First-principles data

reduced-density amorphous InGaZnO$_4$ (ρ = 4.75 g cm⁻³), In atom (bonded to 5 O; 3.44 Å from the defect) at interstitial H (charge -1; as a hydroxyl; nearest metals Ga at 2.5 Å, Zn at 2.7 Å, In at 2.8 Å, In at 3.1 Å and In at 3.1 Å) by r²SCAN (remark: not checked against measurements; a learned potential made the glass; metals trap two of the electrons, and in HSE06 such forms are almost never as stable as charge +1; includes a lasting rearrangement of the glass; without the cell's charged background, about 0.2 eV higher per unit of positive charge; with the core hole its sign may differ) -> In 1s binding energy shift in the initial-state approximation, relative to the In mean in the pristine film 0.45 eV, ΔE$_B$(In 1s, initial state) with respect to the same site in the defect-free cell 0.43 eV